Calculated properties

Crystal & Symmetry & Case & Method & Remark & Surface formation energy [J/m2] \\
\hline
(100) RuThSi$_3$ surface & I4mm & 8.4 Å film & r2SCAN meta-GGA & - & 1.5 \\
(110) Ni$_2$PdFeMn$_2$ surface & P4mm & 5.8 Å film & SevenNet-0 (machine-learned potential) & - & 1.4 \\
(10$\bar{1}$0) Mg$_3$Ca$_4$ surface & R$\bar{3}$ & 8.6 Å film & HSEsol & doubtful: it includes the strain energy of another functional's geometry & 0.6 \\
LaCrAs2 & R-3m & (11-20) surface, 4.0 Å film & HSEsol & doubtful: it includes the strain energy of another functional's geometry & 1.1 \\
(100) Sc$_4$CS$_3$ surface & I4/mmm & 10.1 Å film & HSE06 hybrid DFT & doubtful: it includes the strain energy of another functional's geometry & 0.6 \\
(11$\bar{2}$0) TlYGeBr$_6$ surface & P312 & 7.2 Å film & mBEEF & doubtful: it includes the strain energy of another functional's geometry & 0.1 \\
(100) ZnPt$_2$LaSi surface & P4/nmm & 4.2 Å film & r2SCAN meta-GGA & - & 1.1 \\
(11$\bar{2}$0) PdLiKCl$_6$ surface & P312 & 6.3 Å film & r2SCAN meta-GGA & - & 0.2 \\
(11$\bar{2}$0) Ga$_2$Pt$_4$HfY surface & P$\bar{6}$m2 & 4.3 Å film & r2SCAN meta-GGA & - & 1.6 \\
(001) pyrite-type GeN$_2$ surface & - & 11.7 Å film & N12 & - & 1.7 \\
(100) BiYLa surface & P4/nmm & 6.9 Å film & DFT-LDA & doubtful: it includes the strain energy of another functional's geometry & 1.1 \\
(100) Cd$_3$S$_2$Te surface & Imm2 & 6.4 Å film & HSE06 hybrid DFT & - & 0.3 \\
(11$\bar{2}$0) Ti$_2$HfC$_2$N surface & P3m1 & 9.3 Å film & PET-OMat-S (machine-learned potential) & - & 3.1 \\
In4GaP4Sb & Imm2 & (100) surface, 6.3 Å film & SevenNet-0 (machine-learned potential) & - & 0.5 \\
(010) NiPt$_2$Ru$_3$ surface & Cm & 5.4 Å film & HSE06 hybrid DFT & doubtful: it includes the strain energy of another functional's geometry & 2.2 \\
(110) Cu$_3$CoSc$_4$ surface & P4/mmm & 6.7 Å film & HISS & doubtful: it includes the strain energy of another functional's geometry & 1.6 \\
(110) InAgPdHf surface & F$\bar{4}$3m & 9.3 Å film & r2SCAN meta-GGA & - & 1.4 \\
Tl2HSBr & P21/m & (100) surface, 18.0 Å film & r2SCAN+rVV10+SOC & doubtful: it includes the strain energy of another functional's geometry & 0.3 \\
La2Ti2O7 & C2/m & (110) surface, 5.8 Å film & HISS & doubtful: it includes the strain energy of another functional's geometry & 0.9 \\
(001) PtPu surface & Cmcm & 17.0 Å film & DFT (PBEsol) & - & 1.4 \\
(010) Mo$_2$BaF$_8$ surface & Immm & 12.5 Å film & SevenNet-l3i5 (machine-learned potential) & not the ground state & 0.1 \\
(100) RhCs$_2$F$_4$Cl$_2$ surface & I4/mmm & 13.8 Å film & r2SCAN meta-GGA & - & 0.2 \\
LaNi2BiSb & P4/nmm & (100) surface, 6.8 Å film & r2SCAN meta-GGA & - & 0.9 \\
(110) GaZnIr$_2$ surface & P4/mmm & 12.7 Å film & DFT-LDA & doubtful: it includes the strain energy of another functional's geometry & 2.3 \\